| compound | space group | theory | remark | result | measured |
|---|---|---|---|---|---|
| GaAl3As2Sb2 | P3m1 | SevenNet-0 (machine-learned potential) | - | shear modulus (Hill average) 21.04 GPa; Young's modulus (Hill average) 55.63 GPa; elastic constant C11 75.80 GPa; elastic constant C12 38.77 GPa; elastic constant C13 35.07 GPa; elastic constant C33 102.4 GPa | - |
| rhombohedral MgCu4O5 | R3m | MACE-MPA-0 (machine-learned potential) | - | shear modulus (Hill average) 18.37 GPa; Young's modulus (Hill average) 52.59 GPa; elastic constant C11 175.8 GPa; elastic constant C12 119.1 GPa; elastic constant C13 98.22 GPa; elastic constant C33 171.9 GPa | - |
| rhombohedral Li4NCl | R-3m | DFT (PBEsol) | - | shear modulus (Hill average) 31.78 GPa; Young's modulus (Hill average) 76.11 GPa; elastic constant C11 95.46 GPa; elastic constant C12 25.77 GPa; elastic constant C13 15.80 GPa | - |
| cubic Ca3ZnO4 | Pm-3m | SevenNet-l3i5 (machine-learned potential) | - | shear modulus (Hill average) 69.66 GPa; Young's modulus (Hill average) 174.5 GPa; elastic constant C11 210.9 GPa; elastic constant C12 70.74 GPa; elastic constant C44 69.38 GPa | - |
| trigonal Sn2GeSeTe2 | P-3m1 | PET-OMat-S (machine-learned potential) | - | shear modulus (Hill average) 23.58 GPa; Young's modulus (Hill average) 59.73 GPa; elastic constant C11 72.94 GPa; elastic constant C12 20.21 GPa; elastic constant C13 34.61 GPa; elastic constant C33 58.63 GPa | - |
| In2SbAlAs4 | P3m1 | PET-OMat-S (machine-learned potential) | - | shear modulus (Hill average) 11.15 GPa; Young's modulus (Hill average) 30.88 GPa; elastic constant C11 65.54 GPa; elastic constant C12 56.01 GPa; elastic constant C13 26.37 GPa; elastic constant C33 60.11 GPa | - |
| Ga3Al3As5Sb | Cm | MACE-MPA-0+D3(BJ) (machine-learned potential) | - | shear modulus (Hill average) 32.47 GPa; Young's modulus (Hill average) 85.08 GPa; Poisson's ratio (Hill average) 0.310; Vickers hardness (empirical estimate) 4.903 GPa; longitudinal speed of sound in a polycrystal 5.064 km/s; transverse speed of sound in a polycrystal 2.657 km/s | - |
| NaSnP | P63mc | DFT (r2SCAN) | - | shear modulus (Hill average) 21.91 GPa; Young's modulus (Hill average) 54.23 GPa; elastic constant C11 88.00 GPa; elastic constant C12 20.05 GPa; elastic constant C13 15.80 GPa | - |
| hawleyite (cadmium sulfide) | - | DFT (r2SCAN) | - | shear modulus (Hill average) 17.08 GPa; Young's modulus (Hill average) 46.83 GPa; elastic constant C11 72.94 GPa; elastic constant C12 54.59 GPa; elastic constant C44 25.85 GPa | CdS (P63mc): shear modulus 15 GPa, Young's modulus 41 GPa (polycrystal, 298 K) |
| tetragonal In2PAs | P-4m2 | GFN1-xTB (tight binding) | - | shear modulus (Hill average) 18.64 GPa; Young's modulus (Hill average) 50.72 GPa; elastic constant C11 90.83 GPa; elastic constant C12 39.57 GPa; elastic constant C13 51.67 GPa; elastic constant C33 76.99 GPa | - |
| Li2MnO2 | Immm | MACE-MPA-0 (machine-learned potential) | not the ground state; doubtful: it relaxed to a cell whose proportions differ from the given one's by over 8% | shear modulus (Hill average) 38.45 GPa; Young's modulus (Hill average) 97.13 GPa; Poisson's ratio (Hill average) 0.263; longitudinal speed of sound in a polycrystal 6.239 km/s; transverse speed of sound in a polycrystal 3.538 km/s; elastic Debye temperature 528.2 K | - |
| Rb4CuPBr3 | P-6m2 | PET-OMat-S (machine-learned potential) | - | shear modulus (Hill average) 5.27 GPa; Young's modulus (Hill average) 14.00 GPa; elastic constant C11 15.25 GPa; elastic constant C12 11.22 GPa; elastic constant C13 4.61 GPa; elastic constant C33 65.64 GPa | - |